| crystal | space group | case | method | remark | result |
|---|---|---|---|---|---|
| InBPSb | R3m | - | DFT-PBEsol | - | lowest Γ-point phonon frequency excluding acoustic modes (imaginary reported as negative) 63.13 cm-1 |
| Sc₅Al₂As₇ | C2/m | - | SevenNet-l3i5 (machine-learned potential) | - | lowest Γ-point phonon frequency excluding acoustic modes (imaginary reported as negative) 80.22 cm-1 |
| GaPSe₄ | I-4 | -1.2% biaxial strain in the (001) plane | DFT-PBE | - | lowest Γ-point phonon frequency excluding acoustic modes (imaginary reported as negative) 49.73 cm-1; ε∞ (isotropic average) 7.130; isotropically averaged refractive index n(λ → ∞) 2.670 |
| HgPbSeTe | R3m | - | DFT-PBE | - | lowest Γ-point phonon frequency excluding acoustic modes (imaginary reported as negative) 16.85 cm-1 |
| NbCo3 | Pm-3m | on the lattice of NbIr3 | DFT-PBEsol | - | lowest Γ-point phonon frequency excluding acoustic modes (imaginary reported as negative) 94.79 cm-1 |
| CoAlNi₂ | R3m | - | EAM (force field) | doubtful: it relaxed to a cell whose proportions differ from the given one's by over 8% | lowest Γ-point phonon frequency excluding acoustic modes (imaginary reported as negative) 85.52 cm-1 |
| BaPtIn | P-6m2 | - | DFT-PBEsol | - | lowest Γ-point phonon frequency excluding acoustic modes (imaginary reported as negative) 48.77 cm-1 |
| zinc-blende GaN | F-43m | +1.5% uniaxial strain along [111] | Stillinger-Weber (force field) | - | lowest Γ-point phonon frequency excluding acoustic modes (imaginary reported as negative) 859.8 cm-1 |
| InGaN₂ | R3m | - | DFT-PBE | - | lowest Γ-point phonon frequency excluding acoustic modes (imaginary reported as negative) 96.05 cm-1 |
| AlRhCu₂ | P4/mmm | - | DFT-PBE | - | lowest Γ-point phonon frequency excluding acoustic modes (imaginary reported as negative) 156.9 cm-1 |
| SiGe | Pmma | +1.2% biaxial strain in the (100) plane | GFN1-xTB (tight binding) | - | lowest Γ-point phonon frequency excluding acoustic modes (imaginary reported as negative) 86.37 cm-1 |
| SnSe₂ (tin(IV) selenide) | - | two-dimensional structure, -1.2% biaxial strain in its plane | revPBE | - | lowest Γ-point phonon frequency excluding acoustic modes (imaginary reported as negative) 104.7 cm-1 |
| TiCrC2 | R-3m | - | DFT (r2SCAN) | - | lowest Γ-point phonon frequency excluding acoustic modes (imaginary reported as negative) 159.9 cm-1 |
| HfZrSiGe | Pmm2 | - | PET-OMAD-S (machine-learned potential) | - | lowest Γ-point phonon frequency excluding acoustic modes (imaginary reported as negative) -59.46 cm-1 |
| Ba2ZrPbO6 | P4/mmm | - | MACE-MPA-0 (machine-learned potential) | - | lowest Γ-point phonon frequency excluding acoustic modes (imaginary reported as negative) 62.79 cm-1 |
| Pt₂Ru₂GeSi | R3m | - | SevenNet-l3i5 (machine-learned potential) | - | lowest Γ-point phonon frequency excluding acoustic modes (imaginary reported as negative) 51.74 cm-1 |
| CaF2-type cobalt disilicide | - | - | DFT-PBE | - | lowest Γ-point phonon frequency excluding acoustic modes (imaginary reported as negative) 324.9 cm-1 |
| Ga (elemental gallium) | Cmce | - | DFT-PBEsol | doubtful: the k-mesh, or the interpolation on it, may be too coarse | lowest Γ-point phonon frequency excluding acoustic modes (imaginary reported as negative) 68.25 cm-1 |
| Al4C2Si | R3m | - | PET-MAD-S 1.6 (machine-learned potential) | - | lowest Γ-point phonon frequency excluding acoustic modes (imaginary reported as negative) 105.0 cm-1 |
| Zn2SeTe | P3m1 | - | SevenNet-0 (machine-learned potential) | - | lowest Γ-point phonon frequency excluding acoustic modes (imaginary reported as negative) 44.07 cm-1 |
| Sc₃BSn | Pm-3m | +2% uniaxial strain along [111], other dimensions held | DFT-PBEsol | - | lowest Γ-point phonon frequency excluding acoustic modes (imaginary reported as negative) 116.1 cm-1 |
| W₃MoO₁₂ | P4 | -2% biaxial strain in the (001) plane | PET-OMAD-S (machine-learned potential) | - | lowest Γ-point phonon frequency excluding acoustic modes (imaginary reported as negative) -45.27 cm-1 |
| MgSnN2 | P3m1 | - | DFT-PBE | - | lowest Γ-point phonon frequency excluding acoustic modes (imaginary reported as negative) 128.5 cm-1 |
| Cd₂HgSeTe₂ | P3m1 | - | PET-OMat-S+D3(BJ) (machine-learned potential) | - | lowest Γ-point phonon frequency excluding acoustic modes (imaginary reported as negative) 19.89 cm-1 |